Compound, Space group, Case, Method, Remark, "Distance from the Ba atom to its nearest neighbour, O (charge +1) [Å]", Displacement of the Ba atom from the lattice site (charge +1) [Å]
ordered Hf0.5Zr0.5O2, "P-1, no. 2", "Ba substitutional on Hf, ordered alloy", DFT-r2SCAN, this charge state isn't settled, 2.35, 0.61